First-principles data

Compound & Symmetry & Functional & Result \\
\hline
RbLiZnCl4 & P21/m & r2SCAN+rVV10 shifted to the HSE06 gap & refractive index at 589 nm for light polarized along b 1.68; index of refraction at 589 nm along a principal axis tilted 8° from a 1.70; refractive index (589 nm, nearly ⊥ ab plane) 1.70 \\
TlH₄Cl & C2/m, no. 12 & r2SCAN+rVV10 & electron effective mass m* 0.64 m0 \\
K₇Pt₄(CN)₁₆·6H₂O & P-1, no. 2 & r2SCAN+rVV10 & Pt 5d projected DOS at the Fermi level (states/eV per Pt atom) 0.15; C 2p projected DOS at the Fermi level (states/eV per C atom) 0.004; O 2p projected DOS at the Fermi level (states/eV per O atom) 0.00; N 2p projected DOS at the Fermi level (states/eV per N atom) 0.007; H 1s projected DOS at the Fermi level (states/eV per H atom) 0.00 \\
TlCoCl3 & P63/mmc & r2SCAN+U & electron effective mass m* 37.00 m0 \\
Li₅AlCl₈ & Cmmm, no. 65 & DFT-r2SCAN & calculated bandgap energy 6.09 eV \\
RbNpSbO₆ & Imma, no. 74 & DFT-HSE06 & calculated minimum direct band gap 2.96 eV \\
C₂₆H₂₆F₂O₂Ti & C2, no. 5 & r2SCAN+rVV10 & energy spacing of the two uppermost valence bands 0.04 eV \\
La₅PdAu₂ & Pbam, no. 55 & DFT-r2SCAN & ρλ figure of merit along the worst transport axis 32.2 ×10⁻¹⁶ Ω m² \\
FeOsTe₄ & P2/m, no. 10 & DFT-r2SCAN & mh* along b 0.38 m0; hole mass 19° off the a-axis 0.44 m0; valence-band hole effective mass at an angle of 19° to the reciprocal axis c* 0.86 m0 \\
Ag2Cr2TiS6 & P-31m & DFT-r2SCAN & me* (DOS) 4.5 m0; conduction band effective density of states Nc at 300 K 2.4e+20 cm^-3; ΔE to next CB (same spin) 0.00 eV; effective hole mass 0.46 m0; hole DOS mass mdh 1.2 m0; VB effective density of states at 300 K 3.3e+19 cm^-3 \\
TlHS₄ & P-1, no. 2 & r2SCAN+rVV10 & calculated minimum direct band gap 2.03 eV; calculated SOC-corrected band gap 1.74 eV \\
CaCu2Ga2 & I4/mmm & DFT-r2SCAN & bulk modulus B 78 GPa \\
Sc₃Se₄ & C2/m, no. 12 & DFT-r2SCAN & Sc 3d projected DOS at the Fermi level (states/eV per Sc atom) 0.69; Se 4p projected DOS at the Fermi level (states/eV per Se atom) 0.051 \\
Mg₂AuZn₆ & C2/m, no. 12 & DFT-r2SCAN & distance between nearest zinc atoms 2.51 Å; closest Au–Zn contact distance 2.60 Å; closest Mg–Au contact distance 2.80 Å \\
Ca₂Ni₃RuGe₄ & P-4m2, no. 115 & DFT-r2SCAN & imaginary part of the dielectric constant due to interband transitions at 3 eV 8.4; imaginary part of the dielectric constant due to interband transitions at 5 eV 7.8 \\
ScMg2Zn3 & P-3m1 & DFT-r2SCAN & imaginary part of the dielectric constant due to interband transitions at 3 eV 18; imaginary part of the dielectric constant due to interband transitions at 5 eV 5.5 \\
PtZr₆N₄ & Cmcm, no. 63 & DFT-HSE06 & calculated SOC-corrected band gap 0.00 eV \\
Pd4Au3Zn2 & C2/m & DFT-r2SCAN & ΔHf -0.30 eV atom⁻¹ \\
Na₃Li₂SbO₅ & C2/m, no. 12 & DFT-r2SCAN & average volume of sodium atoms by Bader partitioning 8.6 Å³; average volume of lithium atoms by Bader partitioning 3.4 Å³; average volume of antimony atoms by Bader partitioning 9.3 Å³; average volume of oxygen atoms by Bader partitioning 17.2 Å³ \\
MgFe₂RuC & P4/mmm, no. 123 & DFT-r2SCAN & density of states at the Fermi level 0.32 per eV per atom \\
La₂CoGeN & P2₁/m, no. 11 & DFT-r2SCAN & ΔHf -0.90 eV atom⁻¹ \\
MgZrIrPt & I-4m2, no. 119 & DFT-r2SCAN & spectral position of the reflectivity minimum 410 nm; dip reflectivity R_dip 44 % \\
Mg₂Pt₄Cu₃ & C2/m, no. 12 & DFT-r2SCAN & mean imaginary dielectric constant ε₂ due to interband transitions at wavelengths of 800 to 2500 nm 41 \\
Ba5GeBi2 & Pnma & r2SCAN+rVV10 & mh* along b 0.90 m0; hole eff. mass (a direction) 1.0 m0; hole effective mass along c 2.9 m0 \\